We ran r2SCAN-D4//ωB97X-D3(BJ) on the reaction CFBrI2(g) + e⁻ → CBrI2⁻(g) + F(g) (remark: not checked against measurements) and found that its minimum energy thermochemically required for the reaction at 0 K is 1.82 eV.
When the gas-phase ion-pair process e⁻ + Ga(NH2)3 → Ga(NH2)2⁺ + NH2⁻ + e⁻ is calculated with CCSD(T)//ωB97X-D3(BJ) (remark: not checked against measurements), the minimum energy thermochemically required for the reaction at 0 K is 9.81 eV.
We ran PBE0-D3(BJ)//ωB97X-D3(BJ) on the gas-phase dissociative ionization e⁻ + As(SiMe3)Cl2 → AsCl2⁺ + SiMe3 + 2 e⁻ (remark: not checked against measurements) and found that its minimum energy thermochemically required for the reaction at 0 K is 11.36 eV.
We ran B2GP-PLYP-D3(BJ)//ωB97X-D3(BJ) on the gas-phase ion-pair formation e⁻ + Ru(acac)3 → Ru(acac)2⁺ + acac⁻ + e⁻ (acac: acetylacetonato) (remark: not checked against measurements) and found that its minimum energy thermochemically required for the reaction at 0 K is 6.94 eV.
When the gas-phase dissociative ionization e⁻ + SbH2(NH2) → SbH2⁺ + NH2 + 2 e⁻ is calculated with r2SCAN-D4//ωB97X-D3(BJ) (remark: not checked against measurements), the minimum energy thermochemically required for the reaction at 0 K is 11.24 eV.
We ran ωB97M-V//ωB97X-D3(BJ) on the gas-phase reaction e + GaFCl → GaF + Cl⁺ + 2e (remark: not checked against measurements) and found that its minimum energy thermochemically required for the reaction at 0 K is 14.78 eV.
When the gas-phase dissociative electron attachment e⁻ + AlCl(NiPr2) → AlCl + NiPr2⁻ is calculated with B2GP-PLYP-D3(BJ)//ωB97X-D3(BJ) (remark: not checked against measurements), the minimum energy thermochemically required for the reaction at 0 K is 1.17 eV.
When the NiH + Cl⁻ channel of DEA to gaseous NiHCl is calculated with PBE0-D3(BJ)//ωB97X-D3(BJ) (remark: not checked against measurements), the minimum energy thermochemically required for the reaction at 0 K is -0.04 eV.
We ran PBE0-D3(BJ)//ωB97X-D3(BJ) on the gas-phase ion-pair formation e⁻ + AlCl(SMe) → AlCl⁺ + SMe⁻ + e⁻ (remark: not checked against measurements) and found that its minimum energy thermochemically required for the reaction at 0 K is 9.33 eV.
When the gas-phase reaction e + InFI → InF + I⁺ + 2e is calculated with PBE0-D3(BJ)//ωB97X-D3(BJ) (remark: not checked against measurements), the minimum energy thermochemically required for the reaction at 0 K is 11.22 eV.
We ran CCSD(T)//ωB97X-D3(BJ) on the gas-phase ion-pair formation e⁻ + ZrMeCl3 → ZrMeCl2⁺ + Cl⁻ + e⁻ (remark: not checked against measurements) and found that its minimum energy thermochemically required for the reaction at 0 K is 8.94 eV.
We ran r2SCAN-D4//ωB97X-D3(BJ) on the dissociative (e,2e) ionization of gas-phase Sb(CF3)Cl2 to CF3⁺ and neutral SbCl2 (remark: not checked against measurements) and found that its minimum energy thermochemically required for the reaction at 0 K is 11.22 eV.
We ran ωB97M-V//ωB97X-D3(BJ) on the gas-phase dissociative electron attachment e⁻ + (SiMe2OMe)2O → CH3OSi(CH3)OSi(CH3)2OCH3 + CH3⁻ (parent molecule: 1,3-dimethoxytetramethyldisiloxane) (remark: not checked against measurements) and found that its minimum energy thermochemically required for the reaction at 0 K is 4.10 eV.
We ran r2SCAN-D4//ωB97X-D3(BJ) on the gas-phase electron-impact dissociative ionization e + TaCl5(CO) → TaCl5⁺ + CO + 2e (remark: not checked against measurements) and found that its minimum energy thermochemically required for the reaction at 0 K is 10.53 eV.
When the gas-phase dissociative electron attachment e⁻ + GeF3Cl → GeF3⁻ + Cl is calculated with ωB97M-V//ωB97X-D3(BJ) (remark: not checked against measurements), the minimum energy thermochemically required for the reaction at 0 K is 0.15 eV.
When the reaction ICl2(g) + e⁻ → ICl⁻(g) + Cl(g) is calculated with PBE0-D3(BJ)//ωB97X-D3(BJ) (remark: not checked against measurements), the minimum energy thermochemically required for the reaction at 0 K is -1.44 eV.
When the gas-phase dissociative ionization e⁻ + MoOCl(NEt2) → MoO(NEt2)⁺ (rearranged) + Cl + 2 e⁻ is calculated with ωB97M-V//ωB97X-D3(BJ) (remark: not checked against measurements; a ground state's spin is unsure), the minimum energy thermochemically required for the reaction at 0 K is 11.13 eV.
When the gas-phase ion-pair formation e⁻ + WH2Cl → WHCl⁺ + H⁻ + e⁻ is calculated with ωB97M-V//ωB97X-D3(BJ) (remark: not checked against measurements), the minimum energy thermochemically required for the reaction at 0 K is 10.39 eV.
When the gas-phase dissociative electron attachment e⁻ + PH(NHMe)2 → P(NHMe)2⁻ + H is calculated with B2GP-PLYP-D3(BJ)//ωB97X-D3(BJ) (remark: not checked against measurements), the minimum energy thermochemically required for the reaction at 0 K is 2.75 eV.
We ran B2GP-PLYP-D3(BJ)//ωB97X-D3(BJ) on the gas-phase dissociative electron attachment e⁻ + IrCp(C2Me2)(CO) → Ir(C2Me2)(CO)⁻ + Cp (C2Me2: 2-butyne) (remark: not checked against measurements) and found that its minimum energy thermochemically required for the reaction at 0 K is 2.16 eV.
We ran ωB97M-V//ωB97X-D3(BJ) on the gas-phase dissociative ionization e⁻ + SiOBr2 → SiBr2⁺ + O + 2 e⁻ (remark: not checked against measurements) and found that its minimum energy thermochemically required for the reaction at 0 K is 14.63 eV.
We ran B2GP-PLYP-D3(BJ)//ωB97X-D3(BJ) on the gas-phase EI fragmentation WF2Cl + e⁻ → [WFCl]⁺ + F + 2e⁻ (remark: not checked against measurements) and found that its minimum energy thermochemically required for the reaction at 0 K is 13.75 eV.
When the gas-phase ion-pair formation e⁻ + IrOI → IrO⁺ + I⁻ + e⁻ is calculated with CCSD(T)//ωB97X-D3(BJ) (remark: not checked against measurements; some of this molecule's thresholds have a large triples correction; a ground state's spin is unsure), the minimum energy thermochemically required for the reaction at 0 K is 9.31 eV.
When the gas-phase dissociative ionization e⁻ + SeH(OEt) → SeH + OEt⁺ (rearranged) + 2 e⁻ is calculated with B2GP-PLYP-D3(BJ)//ωB97X-D3(BJ) (remark: not checked against measurements), the minimum energy thermochemically required for the reaction at 0 K is 8.42 eV.